compound & symmetry & system & functional & remark & result \\
\hline
SrCaSn2O6 & Pmc21 & - & DFT-r2SCAN & - & static dielectric constant κ 16 \\
NbPdTi$_2$ & Cmmm & - & OFR2 & - & volume per atom 16 Å³ per atom \\
Nb$_2$Pd & I4/mcm & under biaxial strain of -2.4% in the (001) plane, other dimensions fixed & DFT-r2SCAN & - & lowest optical phonon frequency at Γ (imaginary shown as negative) 85.06 cm^-1 \\
CrIr & Pmma & - & DFT-HSE06 & - & calculated energy band gap 0.0 eV \\
Si$_2$TiW & P4mm & - & DFT-PBEsol & - & electrical resistivity at 300 K 14 micro-ohm cm \\
BCo$_2$GeLa & I4mm & - & MACE-MPA-0 (machine-learned potential) & - & ΔE$_f$ -0.5 eV atom⁻¹ \\
CuRh$_2$ & I4/mmm & - & DFT-HSE06 & - & electronic DOS in a window of about ±0.2 eV centered on the Fermi energy 0.892 states/eV per atom; average Fermi velocity 4.147 10⁵ m/s \\
V2Zn5In & C222 & - & PET-OMat-S (machine-learned potential) & without LO-TO splitting & highest Γ-point phonon frequency 221 cm^-1 \\
Sr2AuAl & R3m & - & WC & - & volume per atom 33 Å³ per atom \\
Zr2AgCu & P4mm & on the lattice of Ti2AgCu & rVV10 & - & electronic DOS in a window of about ±0.2 eV centered on the Fermi energy 0.520 states/eV per atom; average Fermi velocity 5.256 10⁵ m/s \\
Nb3MoW2Ru3Ni3 & P-1 & - & vdW-DF2 & - & electronic DOS in a window of about ±0.4 eV centered on the Fermi energy 0.781 states/eV per atom \\
AgSF6 & Fm-3m & - & PET-MAD-S 1.6 (machine-learned potential) & - & volume per atom 17 Å³ per atom \\